Simulation summary

Within DFT-r2SCAN, AlGa$_4$La in Cmcm is found to have an incompressibility of 67 GPa.

LuKSiS$_4$ in P2$_1$ was studied in DFT-r2SCAN, where its average net Bader charge per K atom equals 0.86 e, its average net Bader charge per Lu atom equals 2.03 e, its average net Bader charge per Si atom equals 2.72 e and its average net Bader charge per S atom equals -1.40 e.

GaLiRb$_2$Cl$_6$ in P-3m1 was studied in r²SCAN+rVV10, where its distance between the nearest gallium and chlorine atoms equals 2.37 angstrom, its distance between the nearest lithium and chlorine atoms equals 2.49 angstrom and its distance between the nearest rubidium and chlorine atoms equals 3.46 angstrom.

Within DFT-HSE06, RbSbH$_2$Cl$_8$ in P-1 is found to have a calculated band-gap energy of 3.39 eV.

Within DFT-r2SCAN, GaInZnPd in I4mm is found to have an absorption cross section per unit volume of a small sphere in water from 400 to 700 nm of 14 μm²/μm³ and an absorption cross section per unit volume of a small sphere in water from 700 to 1350 nm of 3.0 μm²/μm³.

Within DFT-r2SCAN, Rb6ZrF12 in R-3 is found to have a rubidium electric field gradient (V$_{zz}$) of -3.99 ×10²¹ V/m², an asymmetry parameter of the electric field gradient at Rb of 0.81, a magnitude of the Rb quadrupole coupling constant of 12.9 MHz, a max. NQR freq. (Rb) of 7.10 MHz, a zirconium electric field gradient (V$_{zz}$) of 4.30 ×10²¹ V/m² and an asymmetry parameter of the electric field gradient at Zr of 0.00.

GaIrRhZr in I-4m2 was studied in DFT-r2SCAN, where its atomic volume equals 15.7 Å^3/atom.

AuPt$_8$Fe$_2$ in C2/m was studied in DFT-r2SCAN, where its mean atoms-in-molecules (AIM) basin volume for Fe equals 9.4 Å3, its mean atoms-in-molecules (AIM) basin volume for Pt equals 16.4 Å3 and its mean atoms-in-molecules (AIM) basin volume for Au equals 16.1 Å3.

LiTl2InCl6 in Fm-3m was studied in r²SCAN+rVV10, where its atomic volume equals 24.9 Å^3/atom.

Within r²SCAN+rVV10 shifted to the HSE06 gap, LaAs3S6 in P21/m is found to have a RI at 589 nm (vibration direction 26° from a) of 3.06, a n at 589 nm along the indicatrix axis 44° from the crystallographic c axis of 3.66 and a refractive index along the b axis at 589 nm of 4.12.

Within r²SCAN+rVV10, CuFrBr$_2$ in P4$_2$/m is found to have a VB1–VB2 splitting of 0.00 eV.

Ga$_2$Ni$_2$Y in I4/mmm was studied in DFT-r2SCAN, where its mean atoms-in-molecules (AIM) basin volume for Y equals 15.3 Å3, its mean atoms-in-molecules (AIM) basin volume for Ni equals 16.6 Å3 and its mean atoms-in-molecules (AIM) basin volume for Ga equals 15.8 Å3.

Fe2Co in P21/m was studied in DFT-r2SCAN, where its unscreened plasma frequency equals 6.50 eV, its root-mean-square Fermi velocity equals 7.17 ×10⁵ m/s, its λ × ρ$_0$ equals 9.97 ×10⁻¹⁶ Ω m², its smallest principal plasma frequency equals 6.33 eV, its highest plasma frequency ω$_p$ in any direction equals 6.63 eV and its resistivity scaling figure of merit ρλ for the best axis equals 9.17 ×10⁻¹⁶ Ω m².

Within DFT-r2SCAN, barium magnesium fluoride in Cmc2$_1$ is found to have a Ba 5p electron count per atom (filled states) of 5.9, a Ba 5p-band center vs. VBM (occupied states) of -8.16 eV, a F 2p electron count per atom (filled states) of 5.8 and a F 2p-band center vs. VBM (occupied states) of -1.03 eV.

Zn$_3$Pt$_4$Zr$_2$ in C2/m was studied in DFT-r2SCAN, where its R at λ = 450 nm equals 50 %, its R at λ = 550 nm equals 51 %, its R at λ = 633 nm equals 57 % and its R at λ = 650 nm equals 57 %.

Bi$_4$Cs$_6$O$_9$ in P-1 was studied in DFT-HSE06, where its calculated band-gap energy equals 3.49 eV.

Within DFT-r2SCAN, PtLa$_3$K$_3$O$_8$ in R-3m is found to have an effective mass of electrons of 1.10 m0.

Within r²SCAN+U, NiLi$_2$O$_3$ in C2/m is found to have a mean atoms-in-molecules (AIM) basin volume for Li of 2.7 Å3, a mean atoms-in-molecules (AIM) basin volume for Ni of 6.5 Å3 and a mean atoms-in-molecules (AIM) basin volume for O of 11.7 Å3.

Within DFT-r2SCAN, In$_2$Cu$_2$PtPdZr$_2$ in P-4m2 is found to have an enthalpy of formation of -0.60 eV atom⁻¹.

Au$_2$Rh$_2$V in I4/mmm was studied in DFT-r2SCAN, where its magnitude of the spin contribution to the vanadium magnetic moment in the presence of SOC equals 0.74 Bohr magnetons and its total spin magnetization with SOC equals 0.75 μB per formula unit.

Sc$_2$Ag$_2$Sr$_3$O$_5$S$_2$ in I4/mmm was studied in r²SCAN with spin–orbit coupling, where its VB spin splitting equals 0.00 meV, its spin-splitting parameter α of the valence band equals 0.00 eV Å, its conduction band spin-splitting energy equals 0.00 meV and its spin-splitting coefficient α for conduction electrons equals 0.00 eV Å.

Within DFT-r2SCAN, Mg3Pd2Sn in P4/mmm is found to have a mean atoms-in-molecules (AIM) basin volume for Mg of 6.2 Å3, a mean atoms-in-molecules (AIM) basin volume for Pd of 28.4 Å3 and a mean atoms-in-molecules (AIM) basin volume for Sn of 34.2 Å3.

SnRhRuMg in F-43m was studied in DFT-r2SCAN, where its absorption cross section per unit volume of a small sphere in water from 400 to 700 nm equals 18 μm²/μm³ and its absorption cross section per unit volume of a small sphere in water from 700 to 1350 nm equals 9.2 μm²/μm³.

Within DFT-r2SCAN, GaPtZr in P-62m is found to have an interband ε$_2$ at 0.5 eV of 4.1, an interband ε$_2$ at 0.75 eV of 10, an interband ε$_2$ at 1 eV of 22, an interband ε$_2$ at 1.25 eV of 25, an interband ε$_2$ at 1.5 eV of 21 and an interband ε$_2$ at 2 eV of 26.

Within r²SCAN+rVV10, AgLaTe$_2$ in P2/m is found to have an incompressibility of 38 GPa.

Within r²SCAN+U, KCa2CeBr8 in P2/m is found to have a magnetization M of 0.08 μB per atom.

Within DFT-r2SCAN, Al$_4$Au$_2$Zr$_3$ in C2/m is found to have an atomic volume of 18.3 Å^3/atom.

Within DFT-r2SCAN, CuRh$_5$Sc$_4$ in P4/mmm (remark: metallic, and in good metals electrons carry most of the heat) is found to have a ratio of bulk modulus to shear modulus of 2.36, a longitudinal speed of sound of 5.55 km/s, a transverse speed of sound of 2.89 km/s, an average sound speed v$_{avg}$ of 3.23 km/s, a Debye temperature θ$_D$ of 384 K and a minimum lattice thermal conductivity of 1.0 W/mK.

Within DFT-r2SCAN, Al$_2$Au$_4$Ti$_3$ in P-3m1 is found to have an interband ε$_2$ at 0.5 eV of 43, an interband ε$_2$ at 0.75 eV of 36, an interband ε$_2$ at 1 eV of 31, an interband ε$_2$ at 1.25 eV of 31, an interband ε$_2$ at 1.5 eV of 28 and an interband ε$_2$ at 2 eV of 20.

Within DFT-HSE06, AmGa$_4$BaO$_8$ in Imm2 is found to have a calculated smallest direct band-gap energy E$_g$,dir of 0.41 eV.

Within DFT-r2SCAN, PuSr$_2$K$_2$O$_6$ in C2/m is found to have a b-axis electron effective mass of 12 m0 and a m$_e$* along a of 14 m0.

PuBaCsO$_4$ in I4mm was studied in r²SCAN+U, where its distance between the nearest plutonium and oxygen atoms equals 1.99 angstrom, its distance between the nearest barium and oxygen atoms equals 2.80 angstrom and its distance between the nearest cesium and oxygen atoms equals 2.81 angstrom.